According to r2SCAN+rVV10, wurtzite-type CaO supercell (16 f.u.) with 2 Zn substituting for Ca (one SQS realization, σ = 0, space group Pm) (remark: not checked against measurements; the wurtzite cell's phonons weren't tested) has an average bond length at the Ca sites of 2.304 Å, an effective CN of Ca atoms of 4.9, an average bond length at the Zn sites of 2.071 Å and an effective CN of Zn atoms of 3.9.